Simulation summary

## a single Ru adatom at an A step (with a square microfacet), with Mn in every third site of its edge, of Ru(0001)
transition-state theory on r2SCAN+rVV10 with PBEsol's prefactor results
remark: this method missed its lab check on barriers; the added element's arrangement is assumed
k_edge per path for hopping along the step foot (T = 25 °C): 2.5e-09 s⁻¹
k_edge per path for hopping along the step foot (T = 100 °C): 4.7e-05 s⁻¹
k_edge per path for hopping along the step foot (T = 250 °C): 3.6 s⁻¹
k_edge per path for hopping along the step foot (T = 400 °C): 1800 s⁻¹

## Ta/Re(0001) (single adatom, B step, triangular microfacet)
transition-state theory on RPBE with r2SCAN+rVV10's prefactor results
remark: the same calculation in r2SCAN+rVV10 missed its lab check on barriers
k_edge per path for hopping along the step foot (T = 25 °C): 3.7e+06 s⁻¹
k_edge per path for hopping along the step foot (T = 100 °C): 5.2e+07 s⁻¹
k_edge per path for hopping along the step foot (T = 250 °C): 1.1e+09 s⁻¹
k_edge per path for hopping along the step foot (T = 400 °C): 5.6e+09 s⁻¹